First-principles data

[r2SCAN+rVV10] a single P adatom on Rh(100) (remark: the program warned about an electronic state): shortest distance to an Rh atom at the most stable adsorption site = 2.28 Å, perpendicular height over the clean surface's highest atom, in the most favorable site = 1.26 Å, q_Bader at the most stable adsorption site = 0.05 e, size of the adatom's Hirshfeld spin moment at its lowest-energy binding site = 0.00 μ_B